formula & case & method & remark & mean F-Hf ICOHP for added F bonded to 1 Hf [eV] & mean ICOBI per F–Hf bond, added F with 1 Hf neighbours \\
\hline
initially bare amorphous HfO₂ surface after substitution of 2 F for each of 0.8 O atoms per nm² & 1.20 nm² supercell & r2SCAN+rVV10 & from a provisional projection; one patch of a glass that a learned potential made & -7.20 & 0.86 \\